Calculated properties

HSE06 predicts that a pair made of a substitutional Li impurity at the Ga site and a substitutional As impurity at the N site (Li_Ga–As_N) in alpha-gallium nitride (charge +1, spin 1/2, about C1 symmetry, nucleus: Li with 3 N at 1.89 to 2.06 Å, 1 As at 2.32 Å and 3 Ga at 2.41 to 2.58 Å, part of the defect, 2.32 Å from the atom with the most spin) (remark: a lower, rearranged state exists; the sign means little, as η is near 1) has a ⁷Li quadrupole coupling constant (QCC) of 0.36 MHz and an electric field gradient asymmetry parameter of 0.98.